First-principles data

| crystal | space group | method | remark | result |
|---|---|---|---|---|
| HgRh$_2$O$_4$ | Fd-3m | r²SCAN+D3(BJ)-ATM | - | harmonic mean of the directional hole effective masses 1.288 m₀ |
| scheelite-type yttrium orthoarsenate | I4$_1$/a | AK13 | doubtful | harmonic mean of the directional hole effective masses 2.489 m₀ |
| HfTi$_2$GeC$_4$ | P3m1 | BEEF-vdW | doubtful | harmonic mean of the directional hole effective masses 1.618 m₀ |
| KMg$_4$Sb$_3$ | R-3m | DFT-PBEsol | - | harmonic mean of the directional hole effective masses 0.258 m₀; polycrystalline shear modulus in the Voigt-Reuss-Hill approximation 19.01 GPa; isotropic Young's modulus in the Voigt–Reuss–Hill (VRH) scheme 46.88 GPa; C11 65.89 GPa; C12 25.09 GPa |
| KNaTa$_2$O$_6$ | Fm-3m | DFT-r2SCAN | doubtful | harmonic mean of the directional hole effective masses 1.528 m₀ |
| Cs$_4$TlI$_4$Cl | I4 | r²SCAN+SOC | doubtful | harmonic mean of the directional hole effective masses 4.326 m₀ |
| LaIn$_2$BiTe$_2$S$_2$ | P2/m | DFT-r2SCAN | doubtful: the gap is so narrow that the bands may be inverted | harmonic mean of the directional hole effective masses 0.075 m₀ |
| NbBiO5 | P4/n | DFT-r2SCAN | - | harmonic mean of the directional hole effective masses 2.880 m₀ |